Simulation summary

Q: What does r2SCAN give for silver aluminum telluride (AgAlTe2) in Pmn21?
A: The longest distance from Al to its first shell of neighbours is 2.739 Å.

Task: estimate the r2SCAN result for AlB2PAs2 in Imm2.
Answer: longest distance from Al to its first shell of neighbours 2.433 Å

Q: What does r2SCAN give for AlGaIn2Sb3As in P1 (-2% isotropic strain within the (001) plane)?
A: The longest distance from Al to its first shell of neighbours is 2.664 Å and the strain normal to the (001) plane is 1.948 %.

Task: estimate the r2SCAN result for Mg3Hf2TiIr3Al3 in Imm2.
Answer: longest distance from Al to its first shell of neighbours 3.213 Å

Task: estimate the r2SCAN result for In2SbGaAlAs5 in Cm (ε_[001] = +4.5%, uniaxial).
Answer: longest distance from Al to its first shell of neighbours 2.521 Å and mean transverse strain -1.588 %

Task: estimate the r2SCAN result for Ga2AlNAs2 in Imm2 (ε_[100] = +2.25%, uniaxial).
Answer: longest distance from Al to its first shell of neighbours 2.046 Å and mean transverse strain -0.605 %

Q: What does r2SCAN give for Rh3PtAl4 in Pmmm (at 1.5 GPa)?
A: The longest distance from Al to its first shell of neighbours is 3.186 Å and the change in volume is -0.701 %.

Task: estimate the r2SCAN result for AlBNP in Pmm2.
Answer: longest distance from Al to its first shell of neighbours 1.907 Å

Q: What does PBEsol give for scandium aluminum nitride (ScAlN2) in Pmc21 (+1.5% uniaxial deformation along [010], cell otherwise fixed) (remark: doubtful)?
A: The longest distance from Al to its first shell of neighbours is 1.976 Å.

Task: estimate the r2SCAN result for CdInAlSe3Te in P1 (+2.4% uniaxial strain along [100]).
Answer: longest distance from Al to its first shell of neighbours 2.632 Å and mean transverse strain -0.826 %

Task: estimate the PBEsol result for Al4AsSbBi2 in P2/m (at 1 gigapascals).
Answer: longest distance from Al to its first shell of neighbours 3.030 Å and change in volume -1.490 %

Task: estimate the r2SCAN result for the Ru-Cu-Al compound Ru2CuAl3 in Cmmm (at 7.5 gigapascals).
Answer: longest distance from Al to its first shell of neighbours 3.018 Å and change in volume -3.576 %

Task: estimate the r2SCAN result for Al2In2N2PAs in Pmm2 (+2% biaxial strain in the (100) plane).
Answer: longest distance from Al to its first shell of neighbours 2.018 Å and strain normal to the (100) plane -1.517 %

Q: What does r2SCAN give for the Sc-Hf-Al-Rh compound Sc3Hf2AlRh6 in Immm (-1.2% isotropic strain within the (010) plane)?
A: The longest distance from Al to its first shell of neighbours is 2.772 Å and the strain normal to the (010) plane is 2.266 %.

Task: estimate the HSE06+D3 result for Al4Te3SeAt4 in P1 (at 0.5 GPa).
Answer: longest distance from Al to its first shell of neighbours 2.681 Å and change in volume -5.943 %

Q: What does r2SCAN give for AlGa2P2As in Cm (ε_[100] = +1.6%, uniaxial)?
A: The longest distance from Al to its first shell of neighbours is 2.432 Å and the mean transverse strain is -0.354 %.

Task: estimate the r2SCAN result for Al2B3N5 in Imm2 (+1% isotropic strain within the (001) plane).
Answer: longest distance from Al to its first shell of neighbours 1.875 Å and strain normal to the (001) plane -0.679 %

Q: What does PBEsol give for AlInBP3 in Cm (ε_[010] = +2.4%, uniaxial)?
A: The longest distance from Al to its first shell of neighbours is 2.370 Å and the mean transverse strain is -0.463 %.

Task: estimate the r2SCAN result for Al3P2As in Imm2 (at 2 GPa).
Answer: longest distance from Al to its first shell of neighbours 2.433 Å and change in volume -2.196 %

Q: What does r2SCAN give for InAlGaB2N5 in Cm (-0.8% isotropic strain within the (001) plane)?
A: The longest distance from Al to its first shell of neighbours is 1.904 Å and the strain normal to the (001) plane is 0.586 %.

Task: estimate the r2SCAN result for scandium indium aluminum nitride (ScInAl2N4) in P2/m (at 2 gigapascals).
Answer: longest distance from Al to its first shell of neighbours 2.103 Å and change in volume -0.848 %

Q: What does HSE06 give for AlPO4 in P21 (-2.4% isotropic strain within the (001) plane)?
A: The longest distance from Al to its first shell of neighbours is 1.737 Å and the strain normal to the (001) plane is 0.784 %.

Task: estimate the r2SCAN result for yttrium scandium aluminum nitride (YScAl2N4) in C2/m (+4.5% isotropic strain within the (001) plane) (remark: doubtful: two programs disagree under PBEsol).
Answer: longest distance from Al to its first shell of neighbours 2.303 Å

Q: What does r2SCAN give for indium aluminum nitride (InAl2N3) in Imm2?
A: The longest distance from Al to its first shell of neighbours is 1.916 Å.